Calculated properties

[rVV10] Hf3Ti3N4O6 (Amm2) (remark: doubtful: it includes the strain energy of another functional's geometry): E_form = -2.66 eV atom⁻¹
[SevenNet-0 (machine-learned potential)] SiGe (P63mc): E_form = -0.01 eV atom⁻¹
[PBE] MnNV (I4₁md, No. 109) (remark: doubtful): E_form = -0.55 eV atom⁻¹
[LDA] W2MoSi6 (C222): E_form = -0.43 eV atom⁻¹
[PET-OMAD-S+D3(BJ) (machine-learned potential)] ordered WS₁.₅Te₀.₅ (Pmn2₁, No. 31): E_form = -0.76 eV atom⁻¹
[PET-OMAD-S (machine-learned potential)] TiSnSSe3 (Pm), sheet, 1 layer (remark: doubtful: it includes the strain energy of another functional's geometry): E_form = -0.71 eV atom⁻¹
[PBEsol] ordered Mg₀.₂₅Zn₀.₇₅O (R3m, No. 160): E_form = -1.78 eV atom⁻¹
[PBEsol] ordered ZnSn₀.₂₅Ge₀.₂₅Si₀.₅O₃ (R3, No. 146): E_form = -1.91 eV atom⁻¹
[PBEsol] BaBi₂Cl₈ (C2/m, No. 12): E_form = -1.43 eV atom⁻¹
[PBEsol] Au₂Cu₂InSn (I4mm, No. 107): E_form = -0.14 eV atom⁻¹
[r²SCAN+rVV10] ordered AlP₀.₄As₀.₆ (I4̄m2, No. 119) (remark: doubtful: it includes the strain energy of another functional's geometry): E_form = -0.65 eV atom⁻¹
[PBEsol] TaNb (Cmmm): E_form = 0.00 eV atom⁻¹